First-principles data

BaSrMo₂O₈ in I4̄, No. 82 was studied in HSE06, where its V/N equals 15.8 A^3/atom.
V₂IrN in P6̄m2, No. 187 was studied in r2SCAN, where its site magnetic moment (max.) equals 0.57 μ_B, its saturation magnetisation μ_0M_s equals 0.00 T, its absolute value of the spin polarization at EF equals 0.0 % and its FM stabilisation energy against the most favourable competing order equals -11 meV per magnetic atom.
CaRh₃Ge₂ in P6/mmm, No. 191 was studied in r2SCAN, where its net magnetic moment μ equals 0.00 μ_B/atom.
Within r2SCAN+U, Ca3Ti4F22 in P2 is found to have a net magnetic moment μ of 0.00 μ_B/atom.